1. InAlP2 (P-4m2) with Si on 12.5% of the Al sites (1.4×10²¹ cm⁻³), ordered alloy, periodic array of neutral dopants, at the undoped r2SCAN lattice, no spin-orbit coupling: HSE06 on r²SCAN geometries (remark: this method missed its lab check; the sampled k-points may miss some valleys) optical effective mass (undoped host with as many electrons in jellium) 0.430 m_e, unscreened plasma energy (undoped host with as many electrons in jellium) 2.09 eV
2. heavily doped GaP (F-43m) with 1.56% substitution of P by S ([S] = 3.9×10²⁰ cm⁻³), regularly spaced neutral dopants, constrained to the pristine r2SCAN cell, no SO coupling: r2SCAN (remark: the same calculation in HSE06 missed its lab check; the sampled k-points may miss some valleys) optical effective mass (undoped host with as many electrons in jellium) 0.396 m_e, unscreened plasma energy (undoped host with as many electrons in jellium) 1.16 eV
3. BAs (F-43m) with Be on 3.12% of the B sites (1.1×10²¹ cm⁻³), periodic array of neutral dopants, at the undoped r2SCAN lattice, no spin-orbit coupling: HSE06 on r²SCAN geometries (remark: this method missed its lab check) optical effective mass (undoped host with as many holes in rigid bands) 0.352 m_e, unscreened plasma energy (undoped host with as many holes in rigid bands) 2.11 eV
4. BAs (F-43m) with Ge on 1.56% of the As sites (5.7×10²⁰ cm⁻³), periodic array of neutral dopants, at the undoped r2SCAN lattice, no spin-orbit coupling: r2SCAN (remark: the same calculation in HSE06 missed its lab check) optical effective mass (undoped host with as many holes in rigid bands) 0.327 m_e, unscreened plasma energy (undoped host with as many holes in rigid bands) 1.55 eV
5. carbon-doped cubic BN (space group F-43m), 6.25% N-site substitution, 5.3×10²¹ cm⁻³, regularly spaced neutral dopants, constrained to the pristine r2SCAN cell, no SO coupling: r2SCAN (remark: the same calculation in HSE06 missed its lab check) optical effective mass (undoped host with as many holes in rigid bands) 0.758 m_e, unscreened plasma energy (undoped host with as many holes in rigid bands) 3.11 eV
6. AlAs (F-43m) with 6.25% of the Al atoms replaced by Sn (1.4×10²¹ cm⁻³), regularly spaced neutral dopants, constrained to the pristine r2SCAN cell, no SO coupling: r2SCAN (remark: the same calculation in HSE06 missed its lab check) optical effective mass (undoped host with as many electrons in rigid bands) 0.440 m_e, unscreened plasma energy (undoped host with as many electrons in rigid bands) 2.07 eV
7. Br_S-doped HfS2 (P-3m1) at 5.56% site fraction, 1.7×10²¹ Br/cm³, neutral dopants periodically arranged in the layered bulk, cell fixed to the undoped r2SCAN+rVV10 one, spin-orbit interaction omitted: TASK on r²SCAN+rVV10 geometries (remark: the same calculation in HSE06 missed its lab check) optical effective mass (undoped host with as many electrons in rigid bands) 0.733 m_e, unscreened plasma energy (undoped host with as many electrons in rigid bands) 1.76 eV
8. anatase TiO2 (I41/amd) with a 6.25% W fraction on the Ti sublattice (1.8×10²¹ cm⁻³), regularly spaced neutral dopants, constrained to the pristine r2SCAN cell, no SO coupling: LAK on r²SCAN geometries (remark: the same calculation in HSE06 missed its lab check) optical effective mass (undoped host with as many electrons in rigid bands) 1.51 m_e, unscreened plasma energy (undoped host with as many electrons in rigid bands) 1.83 eV
9. heavily doped AlAs (F-43m) with 1.56% substitution of Al by Mg ([Mg] = 3.4×10²⁰ cm⁻³), regularly spaced neutral dopants, constrained to the pristine r2SCAN cell, no SO coupling: TASK on r²SCAN geometries (remark: the same calculation in HSE06 missed its lab check) optical effective mass (undoped host with as many holes in rigid bands) 0.539 m_e, unscreened plasma energy (undoped host with as many holes in rigid bands) 0.934 eV
10. Si3Ge:Te (P-4m2, [Te] = 3.8×10²⁰ cm⁻³, 1.04% of Si sites), ordered alloy, periodic neutral dopants, site beside 2 Si and 2 Ge, undoped r2SCAN lattice, site symmetry mm2, no SOC: r2SCAN (remark: the same calculation in HSE06 missed its lab check; another form is close in energy, and other methods may prefer it) optical effective mass (undoped host with as many electrons in rigid bands) 0.444 m_e, unscreened plasma energy (undoped host with as many electrons in rigid bands) 1.53 eV
11. InAlP2:Si (P-4m2, [Si] = 3.4×10²⁰ cm⁻³, 3.12% of In sites), neutral dopants arranged periodically in an ordered alloy, fixed undoped r2SCAN cell, without spin-orbit interaction: TASK on r²SCAN geometries (remark: the same calculation in HSE06 missed its lab check) optical effective mass (undoped host with as many electrons in rigid bands) 0.504 m_e, unscreened plasma energy (undoped host with as many electrons in rigid bands) 0.965 eV
12. SiGe (F-43m) with 6.25% of the Si atoms replaced by Be (1.5×10²¹ cm⁻³), neutral dopants arranged periodically in an ordered alloy, fixed undoped r2SCAN cell, without spin-orbit interaction: HSE06 on r²SCAN geometries (remark: this method missed its lab check) optical effective mass (undoped host with as many holes in rigid bands) 0.388 m_e, unscreened plasma energy (undoped host with as many holes in rigid bands) 3.23 eV
13. HfS2 (P-3m1) with N on 2.08% of the S sites (6.2×10²⁰ cm⁻³), bulk layered crystal, periodic array of neutral dopants, at the undoped r2SCAN+rVV10 lattice, no spin-orbit coupling: LAK on r²SCAN+rVV10 geometries (remark: the same calculation in HSE06 missed its lab check) optical effective mass (undoped host with as many holes in rigid bands) 0.850 m_e, unscreened plasma energy (undoped host with as many holes in rigid bands) 1.00 eV